We ran r2SCAN50+SOC on CsTlCdTiO4 [I-4] and found that its median photon energy of the optical transitions is 10.89 eV.